Calculated properties

Task: estimate the DFT (r2SCAN) result for Ce$_5$AgSn$_3$ intermetallic (P6$_3$/mcm, #193).
Answer: free-carrier plasma frequency 1.31 eV, r.m.s. Fermi speed 1.68 ×10⁵ m/s, figure of merit ρ$_{0λ}$ 56.2 ×10⁻¹⁶ Ω m², plasma frequency along the direction where it is lowest 0.93 eV, Drude plasma energy (maximum over directions) 1.84 eV and ρλ along the most favorable axis 28.9 ×10⁻¹⁶ Ω m²

Task: estimate the r²SCAN+rVV10 result for Rb$_2$TeBr$_2$Cl$_4$ (I4/m, #87).
Answer: shear elastic modulus 6.7 GPa, Young modulus 17.6 GPa, ν 0.32, mass per unit volume 3.58 g/cm³, B 16.1 GPa and universal elastic anisotropy (A$_U$) 0.42

Task: estimate the DFT (r2SCAN) result for Na₃Cr₂US₆ (C2/m, #12).
Answer: free-carrier plasma frequency 0.38 eV, r.m.s. Fermi speed 1.29 ×10⁵ m/s, figure of merit ρ$_{0λ}$ 457 ×10⁻¹⁶ Ω m², plasma frequency along the direction where it is lowest 0.28 eV, Drude plasma energy (maximum over directions) 0.43 eV and ρλ along the most favorable axis 386 ×10⁻¹⁶ Ω m²

Task: estimate the r²SCAN+U result for BaSnVF6 (P1).
Answer: energy separation between the spin-up and spin-down valence band maxima 2.69 eV and fully spin-polarised energy range at the bottom of the conduction band 0.02 eV